diffusion of the interstitial H along the Σ3 (111)[1-10] symmetric tilt grain boundary in CsCl-type RhAl
functional: PBEsol
remark: not checked against measurements
segregation energy relative to the same defect in bulk RhAl (negative = favourable): -0.99 eV

diffusion of the Rh vacancy along the coincidence interface of RhAl(110) with O-terminated α-quartz SiO2(0001), matched at 10:6 surface cells, rotated by 0°, SiO2 strained by 0.9% and -1.1%
functional: RPBE
remark: the same calculation in r2SCAN missed its lab check; an idealized interface; metastable, as the host can rebuild around the defect
segregation energy relative to the same defect in bulk RhAl (negative = favourable): -1.65 eV